DFT results

crystal, symmetry, theory, remark, mixing enthalpy with respect to P2/m CaY₂HfP₄ and P2/m CaY₂TiP₄ [meV/atom]
Ca2Y4HfTiP8, C2/m, DFT-LDA, doubtful: it includes the strain energy of another functional's geometry, 1.781